{"formula": "vacuum-separated ZrO2 (010) slab containing 6 cation planes and constructed from the non-centrosymmetric orthorhombic structure (space group Pca2_1)", "case": "polar direction c, strained +1.5% along both in-plane directions, no surface passivation", "xc": "r²SCAN+rVV10", "remark": "not checked against measurements; it may have no barrier to the lower form; only metastable", "E − E_min (E_min: lowest energy found for this film) [meV per cation]": 41}